Simulation summary

crystal & case & theory & remark & sole stable charge state within the Si$_{0.75}$Ge$_{0.25}$ band gap [e] \\
\hline
P on Si's site near the interface of SiO2 on Si0.75Ge0.25(001) strained to Si & at a depth of 3.5 Å in the Si$_{0.75}$Ge$_{0.25}$ from interface 1 & hybrid DFT (HSE06) & one site in one model; shallow levels aren't counted & 1 \\